DFT results

crystal, symmetry, case, theory, remark, surface energy [J/m²]
SrLaMgTaO6, Pc, (10-1) surface, r2SCAN, -, 1.43
Ag2MoO4, Fd-3m, (100) surface, r2SCAN, may be polar, 0.84
ScTiN2, I41/amd, (001) surface, r2SCAN, -, 1.44
InAl₃P₄, #215, (110) surface, r2SCAN, -, 0.95
GdCo4B4, P42/nmc, (103) surface, r2SCAN, -, 2.24
LiTiGa₆, #123, (111) surface, r2SCAN, -, 0.75
Li₃Sn₄Se₈, #166, (02-21) surface, r²SCAN+rVV10, -, 0.44
Zn₂Al₂S₅, #5, (221) surface, r2SCAN, -, 0.68
KNaSO₄, #156, (11-20) surface, r²SCAN+rVV10, -, 0.50
Hf₂CuGe₄, #63, (111) surface, r2SCAN, -, 1.52
Pr12Ni6Ge, Im-3, "(111) surface, no spin", r2SCAN, -, 0.93
Cu₃AsS₄, #31, (210) surface, r2SCAN, -, 0.30
Cd₂ZnS₃, #9, (010) surface, r²SCAN+rVV10, -, 0.61
Sc₁₀Tl₄O₃, #139, (001) surface, r2SCAN, -, 0.77
monoclinic Cu2GeS3, Cc, (13-1) surface, r2SCAN, may be polar, 0.47
KSbS2, P21/c, (001) surface, r²SCAN+rVV10, -, 0.29